First-principles data

rev-vdW-DF2//r²SCAN+rVV10 run on bare monoclinic WO3(001), etch step COF2(g) → COF (on 1 O) + F (on 1 W) (COF2 breaking its C-F bond), 1.08 nm² cell (remark: not checked against measurements) finished: energy of adsorption before the reaction step (negative if bound) = -0.58 eV, energy of the product relative to the separated reactants = 0.15 eV
HSE06 run on substitutional F at the O site in a-InGaZnO with In:Ga:Zn = 3:1:1, mean across sites (remark: a learned potential made the glass; not checked against measurements; some sites trap no further electrons; some of its traps are shallow in r2SCAN, and may ionise in a larger cell) finished: transition level ε(−/+) measured down from the CBM = -1.07 eV